Computed values

Q: What does r²SCAN give for SrPtZn2Al (Imm2)?
A: The Pt–Al nearest-neighbor distance is 2.49 Å, the Pt–Zn nearest-neighbor distance is 2.57 Å and the Sr–Zn nearest-neighbor distance is 3.28 Å.

Q: What does r²SCAN+U+rVV10 give for K5MnCl8 (Cmmm)?
A: The Mn–Cl nearest-neighbor distance is 2.33 Å and the K–Cl nearest-neighbor distance is 3.04 Å.

Q: What does r²SCAN+U give for cobalt niobate (C2/m)?
A: The Nb–O nearest-neighbor distance is 1.83 Å and the Co–O nearest-neighbor distance is 2.04 Å.

Q: What does r²SCAN+U give for CsLi2UCl6 (C2/c)?
A: The Li–Cl nearest-neighbor distance is 2.30 Å, the U–Cl nearest-neighbor distance is 2.73 Å and the Cs–Cl nearest-neighbor distance is 3.45 Å.

Q: What does r²SCAN+U give for KGdCoO3 (Cmcm)?
A: The Co–O nearest-neighbor distance is 1.91 Å, the Gd–O nearest-neighbor distance is 2.31 Å and the K–O nearest-neighbor distance is 2.86 Å.

Q: What does r²SCAN give for AgPtF5 (C2/c)?
A: The Pt–F nearest-neighbor distance is 1.95 Å and the Ag–F nearest-neighbor distance is 2.26 Å.

Q: What does r²SCAN+rVV10 give for Ag2Hg2US6 (C2/m)?
A: The Hg–S nearest-neighbor distance is 2.39 Å, the U–S nearest-neighbor distance is 2.49 Å and the Ag–S nearest-neighbor distance is 2.60 Å.

Q: What does r²SCAN give for Li8Pb3 (R-3m)?
A: The Li–Pb nearest-neighbor distance is 2.83 Å and the NN Li–Li separation is 2.84 Å.

Task: estimate the r²SCAN result for LaTc2Al2B (P4/mmm).
Answer: Tc–B nearest-neighbor distance 2.14 Å, Tc–Al nearest-neighbor distance 2.58 Å and La–B nearest-neighbor distance 2.85 Å

Task: estimate the r²SCAN+rVV10 result for FrK2Ag3Bi2 (R-3m).
Answer: Ag–Bi nearest-neighbor distance 2.79 Å, K–Bi nearest-neighbor distance 3.63 Å and Fr–Bi nearest-neighbor distance 4.04 Å

Task: estimate the r²SCAN result for Ca2In5Ga (I4/mmm).
Answer: Ca–Ga nearest-neighbor distance 3.26 Å, Ca–In nearest-neighbor distance 3.26 Å and NN In–In separation 3.26 Å

Q: What does r²SCAN give for MgRh5Zn6 (Immm)?
A: The Rh–Zn nearest-neighbor distance is 2.53 Å and the Mg–Zn nearest-neighbor distance is 2.69 Å.